Calculations on the gas-phase reaction SiH$_3$N(CH$_3$)$_2$ + HBr → SiH$_2$BrN(CH$_3$)$_2$ + H$_2$ with r²SCAN-D4//ωB97X-D3(BJ) yield a ΔH$_{rxn}$ at 298 K of -103.7 kJ/mol.
With RPBE on r²SCAN+rVV10 geometries, we obtain for a polar o-phase (Pca21) Hf$_{0.5}$Zr$_{0.5}$O$_2$ (001) layer between two grounded Si-terminated CoSi$_2$ (001) contacts (8 cation planes thick, ordered alloy, fluorite-type CoSi2 strained to fit the film, abrupt single-domain model, polarization counted from cubic fluorite, with 1/2 H added for each outermost cation at its top interface) (remark: not checked against measurements; the electrode is strained by up to 5.1%) an up-minus-down polarization difference in n-type SBH, averaged over both electrodes of -0.21 eV and a [E(P↑) − E(P↓)]/A of 0.49 J/m2.
Calculations on an Ge atom dissolved interstitially in amorphous NbN (relaxed from the largest voids, mean over sites) with r²SCAN (remark: this method missed its lab check; a learned potential made the glass; the glass settled further at some sites; single hops understate the barrier to diffusion) yield a lowest hopping barrier (single jump) of 2.03 eV and a solution energy at the easiest hop's saddle against bulk Ge of 3.31 eV.
With RPBE//rev-vdW-DF2, we obtain for NHNH* → NHN* + H* on Rh(100) a reaction barrier measured from the adsorbed reactant of 1.14 eV and an apparent activation energy relative to the gas-phase reactant of -0.97 eV.
Calculations on Si on Sb's site next to a vacancy of Sb in zinc-blende GaSb in F-43m (charge 0, C1 symmetry, local vibrational mode: the 3rd highest of 3) with HSE06 at r²SCAN's lattice yield a harmonic mode frequency ω (64-site supercell, Brillouin zone sampled at one point) of 322 1/cm.
Calculations on Ni(CH$_2$CHCH$_2$)* dissociation to Ni(CH$_2$CHCH)* and H* on the Al/Ni-terminated NiAl(110) surface at a preadsorbed Al(CH$_3$) coverage of 6.4 nm⁻² (0.94 nm² cell) with optB88-vdW//rev-vdW-DF2 (remark: this method puts whole depositions too far uphill; the layer rearranges into a higher form than its reference, and a lower one may exist; an adsorbed state may be short-lived) yield a reaction energy relative to isolated adsorbed species, without coadsorbate interactions of 0.90 eV.
Calculations on α-In$_2$Se$_3$-type monolayer In$_2$SSe$_2$ (Se-In-S-In-Se, bottom to top) (relaxed from a polar start, fourfold metal below and sixfold above) with r²SCAN+rVV10 (remark: not checked against measurements) yield a separation of the two outermost atomic planes of 6.56 Å, a z$_X$,mid − (z$_{M1}$ + z$_{M2}$)/2 of 0.399 Å, a P_2D (out of plane, positive upward) of -13.33 pC/m and an electric potential of the vacuum above relative to the vacuum below of -1.506 V.
With CCSD(T)//ωB97X-D3(BJ), we obtain for the gas-phase ion-pair formation e⁻ + SiCl3(NEtMe) → SiCl3⁻ + NEtMe⁺ (rearranged) + e⁻ (remark: not checked against measurements) a 0 K thermochemical limit for the reaction of 6.55 eV.
With r²SCAN, we obtain for a pair made of O on a lattice site and Sn on a lattice site in carbon (C) in Fd$\bar{3}$m (charge 0, Cs symmetry, atom: the defect's O, with 2 C and 1 Sn as neighbours) an on-site force constant along the stiffest axis (all other atoms fixed) of 49.1 eV/Å², a middle eigenvalue of the on-site force-constant matrix with all other atoms held fixed of 47.4 eV/Å² and an on-site force constant along the softest direction (all other atoms fixed) of 14.5 eV/Å².
With r²SCAN on r²SCAN+rVV10 geometries, we obtain for the reaction Si-C + HBr → Si-Br + H-C of one molecule with one Si-C bond in amorphous SiOCN with 11 at.% H (Si$_{40}$O$_{40}$N$_{18}$C$_{10}$H$_{14}$ model) (at one 1.88 Å bond picked as typical, with the attacked Si bonded to 2 O, 1 N and 1 C, and the leaving C to 2 H and 2 Si at angles of 106°, 106° and 129° to the bond) (remark: barely checked against measurements; the glass is a bond-switching model; probably about 0.2 eV too low, to judge by coupled cluster on molecules) a relative TS energy ΔE$_{TS}$ (w.r.t. the gas-phase reactant and guest-free glass) of 1.99 eV and an E$_{TS}$ − E(lowest state of the molecule beside the bond) of 2.22 eV.
Calculations on a surface Si atom (bonded to 3 N, and to N of the adsorbate; 0.4 Å above the adsorbate-free surface's top heavy atom; Si-N 1.67 to 1.77 Å, Si-adsorbate N 1.81 Å) beside reacted Hf(NMe2)4 (split into C6H17HfN3 (on N and Si), H (on N) and C2H6N (on Si)) on clean β-Si$_3$N$_4$(10$\bar{1}$0) surface (coverage 0.76 per nm²) with r²SCAN on r²SCAN+rVV10 geometries (remark: other products may be lower) yield a Bader atomic charge q(Si) in the electronic ground state of 3.05 e and a Si Bader charge (core-hole state, incl. hole charge) of 2.94 e.
Calculations on CH$_4$* dissociation to CH$_3$* and H* on the Al/Co-terminated CoAl(110) surface at a preadsorbed AlCl coverage of 4.4 nm⁻² (0.91 nm² cell) with RPBE//rev-vdW-DF2 (remark: the program warned about an electronic state; the reactant is unbound in this method, so this means little) yield a reaction barrier measured from the adsorbed reactant of 0.89 eV.
With r²SCAN molecular dynamics, we obtain for the recoil ejection of HfBr from the surface of monoclinic-phase HfO$_2$ ($\bar{1}$11), bare prior to replacing O with 2 Br (0.8 per square nanometre) (kick along the outward normal to the group HfBr as a whole with ligands that it shared with its neighbours, which has 6 Hf-O and 1 Br-Hf bonds to the surface and whose Hf lies 2.67 Å below the highest atom, 1.31 nm² cell at 0 K, one trajectory after a recoil of 20.61 eV, the departing fragment being the kicked atoms with any ligands that hung on them, less any that have broken away) a height gained by the departing fragment at t = 120.48 fs of 3.53 Å, a height gained by the departing fragment at t = 143.96 fs of 4.02 Å, a height gained by the departing fragment at t = 170.73 fs of 4.53 Å, a height gained by the departing fragment at t = 199.67 fs of 5.03 Å, a height gained by the departing fragment at t = 229.71 fs of 5.50 Å and a height gained by the departing fragment at t = 262.84 fs of 6.02 Å.
Calculations on the recoil ejection of O from the surface of pristine Al(110) after an uptake of 8.9 O atoms nm⁻² (kick along the outward normal to the O atom, which has 2 O-Al bonds to the surface and is outermost, 0.90 nm² cell at 0 K, one trajectory after a recoil of 11.0 eV) with r²SCAN molecular dynamics yield a potential energy change ΔV at 4.78 fs along the trajectory of 1.39 eV, a potential energy change ΔV at 10.17 fs along the trajectory of 4.11 eV, a potential energy change ΔV at 15.67 fs along the trajectory of 5.96 eV, a potential energy change ΔV at 23.82 fs along the trajectory of 7.12 eV, a potential energy change ΔV at 33.53 fs along the trajectory of 8.08 eV and a potential energy change ΔV at 45 fs along the trajectory of 8.87 eV.
With RPBE, we obtain for Sn solute substituting for Ni at the edge dislocation with Burgers vector 1/2⟨110⟩ in nickel (Ni) in Fm$\bar{3}$m (Burgers vector 1/2⟨110⟩, line along ⟨112⟩, glide plane (111), one defect per 8.7 Å of line) a shortest bond length of Sn at the dislocation core of 2.53 Å, a Löwdin Q(Sn), core site of -0.64 e, a Hirshfeld moment on the Sn atom at the dislocation core of 0.05 μB, a distance from the dislocation core center to the most stable site of 3.0 Å and an excess Voronoi volume of the lowest-energy site, evaluated in the undecorated dislocation core of 6.3 %.
With LAK on r²SCAN geometries, we obtain for BAs (space group F-43m) doped with 5.7×10²⁰ cm⁻³ Se occupying 1.56% of the As sublattice (periodic array of neutral dopants, at the undoped r2SCAN lattice, no spin-orbit coupling) (remark: not checked against measurements) a band velocity renormalization v/v$_{undoped}$ at the Fermi surface (corrected for Brillouin-zone folding) of 0.94, a retained spectral weight (unfolded band, Fermi surface) of 78 %, a Se-projected weight of the band at E$_F$ of 6.3 % and a Fermi-surface band character from the original atom on the dopant site, before substitution of 0.9 %.